compound  space group  system  functional  remark  result  experiment
IrPtNiSi3 (iridium platinum nickel silicide)  R3m, No. 160  -  DFT (r2SCAN)  -  lowest optical phonon at the zone centre (negative if imaginary) 72.24 cm⁻¹  -
Sr-Pd compound SrPd7  Fm-3m, No. 225  -  hybrid DFT (HSE06)  -  lowest optical phonon at the zone centre (negative if imaginary) 81.76 cm⁻¹  -
MgZr2O5  Cmcm  -  DFT (PBEsol)  -  lowest optical phonon at the zone centre (negative if imaginary) 82.97 cm⁻¹; mean electronic relative permittivity 4.017; mean lattice thermal conductivity at 300 K 9.041 W/(m K); mean lattice thermal conductivity at 300 K with a single isotope of each element 9.102 W/(m K); long-wavelength refractive index (mean over directions) 2.004  -
Ba2SrCa7Zn2  I4mm  -  DFT (PBEsol)  -  lowest optical phonon at the zone centre (negative if imaginary) 35.28 cm⁻¹  -
Cs4TlI4Cl  I4, No. 79  +1.6% uniaxial strain along [100]  PET-OMAD-S (machine-learned potential)  -  lowest optical phonon at the zone centre (negative if imaginary) 19.37 cm⁻¹  -
B3 MgSe  -  +3% biaxial strain in the (001) plane, other dimensions held  DFT (LDA)  -  lowest optical phonon at the zone centre (negative if imaginary) 251.6 cm⁻¹; mean electronic relative permittivity 4.784; long-wavelength refractive index (mean over directions) 2.187; birefringence (extraordinary less ordinary index) -0.004  unstrained MgSe (phase not stated): refractive index 2.44 (at 589 nm); unstrained MgSe (rock-salt, Fm-3m): electronic permittivity 5.95
Sc-Zn-In compound ScZnIn  F-43m, No. 216  -  hybrid DFT (HSE06)  -  lowest optical phonon at the zone centre (negative if imaginary) 167.2 cm⁻¹  -
Ag-Cu compound Ag5Cu3  P4/mmm, No. 123  -1.5% uniaxial strain along [110]  EAM (force field)  -  lowest optical phonon at the zone centre (negative if imaginary) 48.92 cm⁻¹  -
MgCd2Zn3O6 (magnesium cadmium zinc oxide)  P3m1, No. 156  -  PET-MAD-S 1.6 (machine-learned potential)  -  lowest optical phonon at the zone centre (negative if imaginary) 30.89 cm⁻¹; mean lattice thermal conductivity at 300 K 11.57 W/(m K); lattice thermal conductivity across the c axis at 300 K 14.89 W/(m K); lattice thermal conductivity along the c axis at 300 K 4.919 W/(m K); mean lattice thermal conductivity at 300 K with a single isotope of each element 12.24 W/(m K)  -
La2FeZnO6  R-3  at 20 GPa  DFT (r2SCAN)  doubtful  lowest optical phonon at the zone centre (negative if imaginary) 43.34 cm⁻¹  -
NaFeS3 (sodium iron sulfide)  R-3, No. 148  +2% biaxial strain in the (0001) plane  DFT (r2SCAN)  -  lowest optical phonon at the zone centre (negative if imaginary) 82.20 cm⁻¹  -
HfSiGe2O8  Pmmm, No. 47  -  PET-MAD-S 1.6 (machine-learned potential)  -  lowest optical phonon at the zone centre (negative if imaginary) 96.00 cm⁻¹  -